Simulation summary

We ran r²SCAN with spin–orbit coupling on CrO₃ (Ama2) and found that its valence spin splitting is 0.00 meV and its conduction spin splitting is 0.00 meV.

We ran r²SCAN with spin–orbit coupling on Ba₂LaAg₅S₆ (C2/m) and found that its valence spin splitting is 0.00 meV, its valence spin splitting coefficient α is 0.00 eV Å, its conduction spin splitting is 0.00 meV and its conduction spin splitting coefficient α is 0.00 eV Å.

We ran r²SCAN with spin–orbit coupling on K4BaV6O18 (R3c) and found that its valence spin splitting is 0.00 meV and its conduction spin splitting is 1 meV.

When AcAu₃Sc₄O₁₂ (Im-3) is calculated with r²SCAN with spin–orbit coupling, the valence spin splitting is 0.00 meV, the valence spin splitting coefficient α is 0.00 eV Å, the conduction split off energy is 0.017 eV, the conduction spin splitting is 0.00 meV and the conduction spin splitting coefficient α is 0.00 eV Å.

When Ag2ZrS3 (Cc) is calculated with r²SCAN with spin–orbit coupling, the valence spin splitting is 0.00 meV, the valence spin splitting coefficient α is 0.06 eV Å, the conduction spin splitting is 0.00 meV and the conduction spin splitting coefficient α is 0.07 eV Å.

We ran r²SCAN with spin–orbit coupling on delafossite AgCoO₂ (R-3m) and found that its valence spin splitting is 0.00 meV, its valence spin splitting coefficient α is 0.00 eV Å, its conduction spin splitting is 0.00 meV and its conduction spin splitting coefficient α is 0.00 eV Å.

When ZnIn₂Te₃S (P1) is calculated with r²SCAN with spin–orbit coupling, the valence spin splitting is 20 meV, the valence spin splitting coefficient α is 0.66 eV Å, the conduction spin splitting is 10 meV and the conduction spin splitting coefficient α is 0.56 eV Å.

We ran r²SCAN with spin–orbit coupling on TaFeAs (F-43m) and found that its valence spin splitting is 0.00 meV, its valence spin splitting coefficient α is 0.13 eV Å and its conduction spin splitting is 0.00 meV.

When BaPbZn₂F₈ (I-4) is calculated with r²SCAN with spin–orbit coupling, the valence spin splitting is 11 meV, the conduction spin splitting is 0.00 meV and the conduction spin splitting coefficient α is 0.07 eV Å.

We ran r²SCAN with spin–orbit coupling on Ca2Ti2O5Se2 (C2/m) and found that its valence spin splitting is 0.00 meV, its valence spin splitting coefficient α is 0.00 eV Å, its conduction spin splitting is 0.00 meV and its conduction spin splitting coefficient α is 0.00 eV Å.

We ran r²SCAN with spin–orbit coupling on Cs₂TiBr₆ (Fm-3m) and found that its valence spin splitting is 0.00 meV, its valence spin splitting coefficient α is 0.00 eV Å, its conduction spin splitting is 0.00 meV and its conduction spin splitting coefficient α is 0.00 eV Å.

We ran r²SCAN with spin–orbit coupling on C₁₄H₂₈N₂O₆ (P-1) and found that its valence spin splitting is 0.00 meV, its valence spin splitting coefficient α is 0.00 eV Å, its conduction spin splitting is 0.00 meV and its conduction spin splitting coefficient α is 0.00 eV Å.

We ran r²SCAN with spin–orbit coupling on K₃Ag₃Ta₂S₈ (C2/c) and found that its valence spin splitting is 0.00 meV, its valence spin splitting coefficient α is 0.00 eV Å, its conduction spin splitting is 0.00 meV and its conduction spin splitting coefficient α is 0.00 eV Å.

We ran r²SCAN with spin–orbit coupling on Ac₂AsH₃ (C2/m) and found that its valence spin splitting is 0.00 meV, its valence spin splitting coefficient α is 0.00 eV Å, its conduction spin splitting is 0.00 meV and its conduction spin splitting coefficient α is 0.00 eV Å.

We ran r²SCAN with spin–orbit coupling on SrZnOS (Cmcm) and found that its valence spin splitting is 0.00 meV, its valence spin splitting coefficient α is 0.00 eV Å, its conduction spin splitting is 0.00 meV and its conduction spin splitting coefficient α is 0.00 eV Å.

We ran r²SCAN with spin–orbit coupling on C17H14N4S (P21) and found that its valence spin splitting is 0.00 meV and its conduction spin splitting is 0.00 meV.